Calculated properties

PBEsol on HSE06 geometries gives F_i-C_Si in diamond cubic silicon (Fd-3m) (charge 0, spin 1/2, about Cs symmetry, nucleus: Si with 1 F at 1.75 Å and 3 Si at 2.33 Å, 3.54 Å from the atom with the most spin) (remark: this charge is never the stable one; probably depends on the cell's size; the isotropic part lacks core polarization) an isotropic part of the ²⁹Si hyperfine tensor of -27.0 MHz and a silicon-29 dipolar hyperfine coupling constant (A∥ − A_iso)/2 of -0.96 MHz.
DFT-HSE06 predicts that N_O-F_O in theta-alumina (C2/m) (charge-state-specific ground-state geometry) (remark: the supercell may bias an open shell's anisotropy; not checked against measurements) has a lowest eigenvalue of the elastic dipole tensor in charge state +1, with the Fermi level at the VBM (positive for lattice expansion) of 2.2 eV, an intermediate principal value of the force dipole tensor (elastic dipole, positive for dilation of the crystal) in the +1 charge state, E_F at the valence band top of 5.2 eV and a largest principal value of the elastic dipole tensor in charge state +1 with the Fermi level at the VBM (positive for lattice expansion) of 8.3 eV.
scalar-relativistic MP2 predicts that a free pair of neutral cobalt and cesium atoms (lowest-energy state found, zero impact parameter, as a function of c.m. collision energy) (remark: not checked against measurements; far from CCSD(T), as second order isn't enough) has a closest-approach distance at 10 eV of 1.506 Å and a closest-approach distance at 30 eV of 1.325 Å.
rev-vdW-DF2 on r2SCAN+rVV10 geometries predicts that one Ne atom on free-standing monolayer h-BN with a single N vacancy (the relaxed defect's two sides differ, and one is called the upper, at the transition state for passing through) has a total magnetic moment μ_tot (spin contribution) of 1 μB.
transition-state theory on r2SCAN+rVV10 predicts that the reaction [C2H3O2]* + Ru(tmm)(CO)3 → [C2H3O2]Ru(tmm)(CO)2* + CO (Ru(tmm)(CO)3 = tricarbonyl(trimethylenemethane)ruthenium) at a full inhibitor layer of acetic acid (bound by AcOH + OH* → C2H3O2* + H2O; 3.4 per nm²) on amorphous SiO2 with 4.1 OH per nm² (1.45 nm² cell, gas at 10 Pa) (remark: not checked against measurements; an unconfirmed saddle; one patch of a glass that a learned potential made; the slab has a lower form; with estimated vibrations) has an Arrhenius activation energy for reaction from the adsorbed state (250 °C) of 1.80 eV, a log10 A (s⁻¹), reaction from the adsorbed state, 250 °C of 11.9, a log10(k/s⁻¹) from the adsorbed state at 250 °C of -5.4, a log10(k_rev/s⁻¹) at 250 °C of 7.9 and a base-10 logarithm of the reactive sticking coefficient, 250 °C of -18.2.
PBE0-D4//rev-vdW-DF2 gives solid Ru(C16H36Si4)(CO)3 (C16H36Si4 has SMILES C[Si](C)(C)C1=C([Si](C)(C)C)C([Si](C)(C)C)=C1[Si](C)(C)C) (molecular crystal, space group P21/c, Z = 4 in the primitive cell) (remark: the same calculation in rev-vdW-DF2 missed its lab check on differences between like compounds) a static-lattice sublimation energy of 110.5 kJ mol⁻¹, a sublimation enthalpy at 298 K from the static energy with a −2RT correction of 105.5 kJ mol⁻¹ and a van der Waals (D4) contribution to the static-lattice sublimation energy of 134.7 kJ mol⁻¹.
rev-vdW-DF2 predicts that the sublimation Ti2(C6H15NSi)2(NMe2)4(s) → Ti2(C6H15NSi)2(NMe2)4(g) (C6H15NSi has SMILES CC[Si]([N-2])(CC)CC) (molecular crystal, space group P21/c, Z = 2 in the primitive cell) (remark: this method missed its lab check on differences between like compounds; this functional's sublimation energies depend on the pseudopotentials) has a static-lattice sublimation energy of 150.9 kJ mol⁻¹, a molar enthalpy of sublimation at T = 298 K of 149.2 kJ mol⁻¹, an intermolecular cohesive energy (molecules fixed in their crystal conformation) of 161.6 kJ mol⁻¹ and an intramolecular energy change on going from the crystal conformation to the relaxed gas-phase conformation of -10.7 kJ mol⁻¹.
HSE06 on r2SCAN geometries gives an In atom (bonded to 6 O; to 5 O without the defect; 3.40 Å from the defect) at an O vacancy (charge +2; the missing O was bonded to 2 In and 1 Zn; nearest metals Zn at 2.0 Å, In at 2.3 Å, In at 2.6 Å, Ga at 3.2 Å and Zn at 3.3 Å) in amorphous oxide with a metal composition of In:Ga:Zn = 3:1:2 (remark: such values missed their lab check, which had only other elements; a learned potential made the glass) a C_Q (e²qQ/h) of ¹¹⁵In of 96 MHz.